[hybrid DFT (HSE06)] AlN, Cd-for-Al substitution (CdAl), total magnetic moment 1 μB for q = 0 and 0 μB for q = -1: mass-weighted displacement ΔQ between charge states 0 and -1 = 1.42 amu^½ Å, maximum ionic displacement between the 0 and -1 charge states = 0.11 Å